- InGaZnO4 (P2/m), F on O's site next to interstitial F, Ga and Zn ordered in rows, charge +1, spin 1/2, on the O site with 2 Ga and 2 Zn at a mean 1.99 Å, about C1 symmetry, nucleus: O with 1 Ga at 1.81 Å and 2 Zn at 2.11 to 2.13 Å, with the most spin: HSE06 ¹⁷O A_iso -49.8 MHz, ¹⁷O anisotropic HFCC A_aniso (A∥ = A_iso + 2A_aniso) -79.3 MHz, oxygen-17 quadrupole coupling constant (QCC) -7.01 MHz, electric field gradient asymmetry parameter 0.43, Voronoi atomic spin population ρ 0.487 electrons, local s-channel spin population (PAW-sphere projection) 0.010 electrons
- Ni_Se in free-standing monolayer 1T-PtSe2: rev-vdW-DF2 (remark: depends on the cell's size; a lower bound, as the guest's own compounds aren't counted; not checked against measurements) defect formation energy in the neutral charge state, Pt-rich limit, bulk fcc Ni as the Ni reservoir 1.51 eV, defect formation energy in the neutral charge state, Se-rich limit, bulk fcc Ni as the Ni reservoir 1.95 eV
- amorphous SiO2 with 4.1×10¹⁴ OH/cm², reaction O-[C4H12NSi]* + HfCp(OMe)3 → O-Hf(C5H5)(OMe)2* + [C4H12NSi]OMe (HfCp(OMe)3 = (cyclopentadienyl)trimethoxohafnium) at a full inhibitor layer of bis(dimethylamino)dimethylsilane (bound by SiMe2(NMe2)2 + H* → SiC4H12N* + C2H7N; 2.1 per nm²), simulation cell cross-section 1.45 nm²: HSE06-D3(BJ)//r²SCAN+rVV10 (remark: not checked against measurements; one patch of a glass that a learned potential made; the separated products may be too high; the slab has a lower form) net reaction energy with reactants and products at infinite separation -0.04 eV
- reaction Ru(Me-amd)2* + O* → Ru(CH3NC(CH3)NCH2)(Me-amd)* + OH* on Ru(10-11), Me-amd: N,N'-dimethylacetamidinate: optB88-vdW//rev-vdW-DF2 (remark: the same calculation in rev-vdW-DF2 missed its lab check) ETS − EIS, with the reactants adsorbed separately as the initial state 1.25 eV
- m-ZrO2, substitutional N impurity at the O site next to an interstitial H atom, charge +2, on the O site with 3 Zr at 2.05 to 2.16 Å, atom: O with 1 N at 1.48 Å and 3 Zr at 2.23 to 2.28 Å, 1.5 Å from the defect: r²SCAN ground-state Bader charge of O -0.91 e, change in O Bader charge relative to the perfect crystal 0.39 e
- a-InGaZnO (In:Ga:Zn = 2:1:1), O atom (bonded to 1 In, 2 Ga and 1 Zn; 3.17 Å from the defect) at interstitial H (charge +1; as a hydroxyl; nearest metals Ga at 2.3 Å, Zn at 2.5 Å, In at 2.7 Å, Ga at 2.7 Å and Zn at 2.8 Å): HSE06 on r²SCAN geometries (remark: such values missed their lab check; a learned potential made the glass) oxygen-17 quadrupolar coupling C_Q 2.97 MHz
- m-HfO2, substitutional Cu impurity at the Hf site, charge -2, spin 1/2, about C1 symmetry, nucleus: Hf with 7 O at 1.99 to 2.27 Å, 3.73 Å from the atom with the most spin: DD-PBE0 on HSE06 geometries Voronoi atomic spin population ρ 0.005 electrons
- (20-21) twin boundary of MoP with the WC structure: r²SCAN shortest Mo-Mo contact 2.99 angstrom, shortest Mo-P contact 2.35 angstrom, shortest P-P contact 2.15 angstrom
- hydrogen-passivated silicon (001) 2×1 surface at +3.0% strain parallel to the surface, reaction Ge (second layer) + Si (top layer) → Ge (top layer) + Si (second layer) (direct exchange between the top two layers; the two bonded atoms swap places directly, with no adatom or vacancy to help), periodic surface cell, 2.51 nm²: transition-state theory on RPBE//r²SCAN+rVV10 (remark: not checked against measurements) log10 of the rate coefficient for crossing the barrier, in s⁻¹, at 400 °C -10.1, log10 of the rate coefficient for crossing the barrier, in s⁻¹, at 600 °C -4.5, log10 of the rate coefficient for crossing the barrier, in s⁻¹, at 800 °C -1.0, log10 of the rate coefficient for crossing the barrier, in s⁻¹, at 1000 °C 1.4
- the reaction Ti(C6H6)2* → Ti(C6H6)* + C6H6* on Si-terminated C54-TiSi2(111): harmonic transition-state theory on optB88-vdW//rev-vdW-DF2 (remark: the same calculation in rev-vdW-DF2 missed its lab check on barriers; the saddle is mainly another motion than the bond's breaking) 200 °C forward rate constant, log10(k/s⁻¹) 5.7, 300 °C forward rate constant, log10(k/s⁻¹) 7.0, 400 °C forward rate constant, log10(k/s⁻¹) 8.0, common logarithm of the rate constant of the back reaction in s⁻¹ per site, at 300 °C and unit coverages -7.5, log10 of the probability of reaction per surface impingement from the gas at 300 °C -0.9
- exchange reaction AlH(CH3)2(g) + AlI3(g) → Al(CH3)2I(g) + AlHI2(g): ωB97X-D3(BJ) R_Al–H (reacting bond in reactant 1) 1.59 angstrom, Mayer bond index for the Al-H bond that reacts in the first reactant 0.94, Hirshfeld charge q_Al in reactant 1 0.55 e, Al–I bond length (reacting bond, second reactant) 2.43 angstrom, MBO of the reacting Al–I bond in reactant 2 1.29, Hirshfeld atomic charge q(Al) in the second reactant 0.35 e
- Si3Ge (P-4m2) containing 1.5×10²¹ Al atoms/cm³ in place of 12.5% of the Ge atoms, periodically doped ordered alloy, neutral impurities, r2SCAN cell parameters from before doping, excluding SOC: r²SCAN (remark: not checked against measurements) computed energy gap of the pure host crystal 0.553 eV
- a-InGaZnO (In:Ga:Zn = 1:3:6), Zn atom (bonded to 5 O at 1.92 to 2.22 Å), quenched sample no. 2, free of defects: r²SCAN with semicore states (remark: such values missed their lab check; a learned potential made the glass) ⁶⁷Zn NMR quadrupolar coupling parameter C_Q -14.8 MHz
- polar orthorhombic (Pca21) ZrO2 with Gd on 6.25% of the cation sites and compensating vacancies on 1.56% of the O sites, film orientation (001), +1% biaxial strain, single quasi-random Zr30Gd2O63 supercell, lowest unconstrained path located for switching 32 formula units: LDA (remark: not checked against measurements) activation barrier for ferroelectric switching 17.5 meV per formula unit
- the gas-phase dissociative electron attachment e⁻ + MoH2F4 → MoH2F3⁻ + F: CCSD(T)//ωB97X-D3(BJ) (remark: not checked against measurements; a large triples correction) thermochemical threshold at 0 K 1.44 eV
- tetragonal-phase (P4mm) BaTiO3(001) with SrO-terminated SrRuO3(001) top and bottom contacts shorted together, 17 cation planes thick, ending in TiO2, cubic perovskite SrRuO3 strained to fit the film, abrupt single-domain model, with Zr in place of all the outermost cations at its top interface, polarized toward the top interface: RPBE on r²SCAN+rVV10 geometries (remark: not checked against measurements) n-type Schottky barrier shift at the top interface with respect to the stoichiometric case 0.22 eV
- wz-Al0.83Sc0.17N with a cation-site La concentration of 2.08%, zero stress, one Al39Sc8LaN48 special quasirandom structure (SQS): r²SCAN+rVV10 average Born effective charge of N perpendicular to the c axis -2.68 e, mean Born effective charge of nitrogen parallel to the c axis -2.83 e
- tetragonal Y:HfO2 (space group P42/nmc) with 12.5% Y on the cation sublattice, 3.12% compensating vacancies on the O sublattice and sequential dopant filling of adjacent cation layers perpendicular to the polar phase's c axis, Hf28Y4O62 periodic cell, no epitaxial constraint, relaxed lattice: HSE06 (remark: not checked against measurements; the tetragonal cell is distorted, and is tetragonal only on average) shortest lattice parameter of the pseudocubic cell 5.114 angstrom, intermediate pseudocubic lattice parameter 5.123 angstrom, largest pseudocubic lattice parameter 5.152 angstrom
- cation-vacancy-compensated O-doped zinc blende Ga0.75Sc0.25N (O on 12.5% of anion sites, vacancies on 4.17% of cation sites), zero stress, one Ga34Sc12N42O6 special quasirandom structure (SQS): LDA (remark: not checked against measurements) energy difference from the wurtzite phase, E − E_wurtzite 48.4 meV per formula unit
- indium zinc oxide (amorphous, 1 In per 5 Zn), In atom (bonded to 5 O at 2.09 to 2.26 Å), quenched sample no. 2, free of defects: r²SCAN with semicore states (remark: such values missed their lab check, which had only other elements; a learned potential made the glass; the sign means little, as η is near 1) indium-115 quadrupolar coupling C_Q 188 MHz
- ZrCuGeAs (#129), DFT-r2SCAN optimised crystal structure: r²SCAN+SOC vF (Fermi-surface average) 7.14 ×10⁵ m/s
- diamond cubic Si (Fd-3m), Se on Si's site, charge +1, 1 unpaired electron, no free-carrier scattering, 1e20 defects/cm³: PBEsol (partly with r²SCAN force constants) + T-matrix and Boltzmann transport (remark: the same calculation in r2SCAN missed its lab check on dopants that give free carriers; leaves out scattering by the defect's spin or reorientation; from a small supercell, whose images affect the defect strongly) phonon thermal conductivity at room temperature with mean free paths limited to 20 nm by boundary scattering 11.5 W/m-K, phonon thermal conductivity at room temperature with mean free paths limited to 100 nm by boundary scattering 20.2 W/m-K, phonon thermal conductivity at room temperature with mean free paths limited to 1000 nm by boundary scattering 31.6 W/m-K
- gas-phase reaction RuOF → RuO + F: r²SCAN-D4//PBE0-D3(BJ) (remark: not checked against measurements; a ground state's spin is unsure; spin-orbit coupling is treated only roughly) reaction enthalpy at 298 K 439.5 kJ mol⁻¹
- gas-phase reaction AlCpMe2 → AlCpMe + Me: ωB97M(2)//PBE0-D3(BJ) (remark: not checked against measurements) bond dissociation enthalpy at 298 K 328.5 kJ mol⁻¹